DFT results

a-InGaZnO₄ (low density, 5.24 g/cc), In atom (neighbours O at 2.04, 2.09, 2.10, 2.11 and 2.26 Å; nearest metal Zn at 2.85 Å; 6.44 Å from the defect) at an O vacancy holding one H (charge 0; as H on metal; the missing O was bonded to 2 Ga and 2 Zn; nearest metals Ga at 1.7 Å, Zn at 2.5 Å, Ga at 2.9 Å, In at 3.3 Å and Zn at 3.5 Å); DFT-r2SCAN (remark: not checked against measurements; a learned potential made the glass; this method's Ga and In couplings were 30 to 70% too small in two measured radicals; the isotropic part lacks core polarization; this form is never the stable one in HSE06); A_iso(¹¹⁵In): 62.5 MHz; smallest-magnitude eigenvalue of the In-115 hyperfine matrix: 58.7 MHz; second-strongest principal hyperfine coupling to the indium-115 nucleus: 59.8 MHz; largest-magnitude principal value of the ¹¹⁵In hyperfine tensor: 69.1 MHz
amorphous In-Ga oxide (In:Ga = 1:2), In atom (neighbours O at 2.03, 2.06, 2.10 and 2.16 Å; nearest metal Ga at 3.19 Å; 4.99 Å from the defect) at an O vacancy (charge +1; the missing O was bonded to 1 In and 2 Ga; nearest metals In at 1.9 Å, Ga at 1.9 Å, Ga at 2.3 Å, Ga at 3.1 Å and Ga at 3.7 Å); LAK on r2SCAN geometries (remark: not checked against measurements; a learned potential made the glass; the isotropic part lacks core polarization; this form is never the stable one in HSE06); A_iso(¹¹⁵In): 91.0 MHz; smallest-magnitude eigenvalue of the In-115 hyperfine matrix: 87.0 MHz; second-strongest principal hyperfine coupling to the indium-115 nucleus: 87.0 MHz; largest-magnitude principal value of the ¹¹⁵In hyperfine tensor: 100 MHz
amorphous In-Ga-O with In:Ga = 1:1, In atom (neighbours O at 2.15, 2.15, 2.16, 2.19, 2.25 and 2.27 Å; nearest metal Ga at 3.24 Å; 3.62 Å from the defect) at an O vacancy holding one H (charge 0; as H on metal; the missing O was bonded to 3 In and 1 Ga; nearest metals In at 1.6 Å, Ga at 2.2 Å, In at 2.3 Å, In at 3.3 Å and Ga at 3.6 Å); DFT-r2SCAN (remark: not checked against measurements; a learned potential made the glass; this method's Ga and In couplings were 30 to 70% too small in two measured radicals; the isotropic part lacks core polarization; this form is never the stable one in HSE06); A_iso(¹¹⁵In): 36.0 MHz; smallest-magnitude eigenvalue of the In-115 hyperfine matrix: 33.9 MHz; second-strongest principal hyperfine coupling to the indium-115 nucleus: 34.0 MHz; largest-magnitude principal value of the ¹¹⁵In hyperfine tensor: 40.1 MHz
amorphous indium gallium zinc oxide with an atomic ratio of In:Ga:Zn = 1:3:6, In atom (neighbours O at 2.06, 2.10, 2.11, 2.27 and 2.27 Å; nearest metal Zn at 3.03 Å; 2.48 Å from the defect) at an O vacancy (charge +1; the missing O was bonded to 3 In and 1 Zn; nearest metals In at 2.3 Å, Zn at 2.5 Å, In at 2.5 Å, In at 2.6 Å and In at 3.0 Å); DFT-r2SCAN (remark: not checked against measurements; a learned potential made the glass; it may ionize in a larger cell; this method's Ga and In couplings were 30 to 70% too small in two measured radicals; the isotropic part lacks core polarization; this form is never the stable one in HSE06); A_iso(¹¹⁵In): 139 MHz; smallest-magnitude eigenvalue of the In-115 hyperfine matrix: 138 MHz; second-strongest principal hyperfine coupling to the indium-115 nucleus: 138 MHz; largest-magnitude principal value of the ¹¹⁵In hyperfine tensor: 142 MHz
amorphous In-Zn-O with In:Zn = 1:3, In atom (neighbours O at 2.13, 2.17, 2.18, 2.19 and 2.24 Å; nearest metal Zn at 3.06 Å; 4.44 Å from the defect) at an O vacancy (charge +1; the missing O was bonded to 1 In and 3 Zn; nearest metals In at 1.9 Å, Zn at 2.0 Å, Zn at 2.1 Å, Zn at 2.3 Å and Zn at 3.4 Å); HSE06 on r2SCAN geometries (remark: not checked against measurements; a learned potential made the glass; it may ionize in a larger cell; this method's Ga and In couplings were 30 to 70% too small in two measured radicals; the isotropic part lacks core polarization; this form is never the stable one in HSE06); A_iso(¹¹⁵In): 69.7 MHz; smallest-magnitude eigenvalue of the In-115 hyperfine matrix: 68.5 MHz; second-strongest principal hyperfine coupling to the indium-115 nucleus: 68.9 MHz; largest-magnitude principal value of the ¹¹⁵In hyperfine tensor: 71.9 MHz
amorphous indium gallium zinc oxide with an atomic ratio of In:Ga:Zn = 2:1:1, In atom (neighbours O at 2.01, 2.07, 2.07 and 2.25 Å; nearest metal Zn at 3.16 Å; 2.31 Å from the defect) at an O vacancy (charge +1; the missing O was bonded to 1 In, 1 Ga and 1 Zn; nearest metals Ga at 1.6 Å, In at 2.3 Å, Zn at 2.6 Å, Ga at 3.4 Å and Zn at 3.5 Å); LAK on r2SCAN geometries (remark: not checked against measurements; a learned potential made the glass; the isotropic part lacks core polarization; this form is never the stable one in HSE06); A_iso(¹¹⁵In): 158 MHz; smallest-magnitude eigenvalue of the In-115 hyperfine matrix: 125 MHz; second-strongest principal hyperfine coupling to the indium-115 nucleus: 129 MHz; largest-magnitude principal value of the ¹¹⁵In hyperfine tensor: 221 MHz
amorphous In-Ga-Zn oxide (In:Ga:Zn = 2:1:3), In atom (neighbours O at 2.02, 2.06, 2.08, 2.12 and 2.65 Å; nearest metal Zn at 2.88 Å; 4.08 Å from the defect) at an O vacancy (charge +1; the missing O was bonded to 3 In and 1 Zn; nearest metals Zn at 1.9 Å, In at 2.1 Å, In at 2.6 Å, In at 2.6 Å and In at 3.2 Å); DFT-r2SCAN (remark: not checked against measurements; a learned potential made the glass; it may ionize in a larger cell; this method's Ga and In couplings were 30 to 70% too small in two measured radicals; the isotropic part lacks core polarization; this form is never the stable one in HSE06); A_iso(¹¹⁵In): 44.4 MHz; smallest-magnitude eigenvalue of the In-115 hyperfine matrix: 43.1 MHz; second-strongest principal hyperfine coupling to the indium-115 nucleus: 43.4 MHz; largest-magnitude principal value of the ¹¹⁵In hyperfine tensor: 46.7 MHz
amorphous In-Zn-O with In:Zn = 1:1, In atom (neighbours O at 2.08, 2.12, 2.12, 2.13 and 2.25 Å; nearest metal In at 3.20 Å; 4.37 Å from the defect) at an O vacancy (charge +1; the missing O was bonded to 3 In; nearest metals In at 2.2 Å, In at 2.2 Å, In at 2.4 Å, Zn at 3.2 Å and Zn at 3.4 Å); LAK on r2SCAN geometries (remark: not checked against measurements; a learned potential made the glass; it may ionize in a larger cell; the isotropic part lacks core polarization; this form is never the stable one in HSE06); A_iso(¹¹⁵In): 80.0 MHz; smallest-magnitude eigenvalue of the In-115 hyperfine matrix: 77.0 MHz; second-strongest principal hyperfine coupling to the indium-115 nucleus: 78.0 MHz; largest-magnitude principal value of the ¹¹⁵In hyperfine tensor: 86.0 MHz